At the DFT (PBEsol) level, the (100) surface plane of tetragonal AlFe5Mn2 [I4/mmm] (thickness t = 5.8 Å) (remark: doubtful) shows a D(E) averaged from about 0.2 eV below to about 0.2 eV above EF of 1.232 states/eV per atom, a spin polarisation near the Fermi level of 3.85 % and a largest single-site spin moment (m_max) of 2.568 μ_B. According to WC, tetragonal AgGa2NaSe4 [I-4] (remark: doubtful: it includes the strain energy of another functional's geometry) has a mixing enthalpy with respect to I-42d AgGaSe2 and I-42d NaGaSe2 of 19.25 meV per atom.